Calculated properties

formula  symmetry  system  method  calculated band-gap energy [eV]
V₂Co  I4/mcm, tetragonal  -  HSE  0.00
Al₂PSb  Pmc2₁, orthorhombic  +1.2% uniaxial strain along [001]  HSE  1.48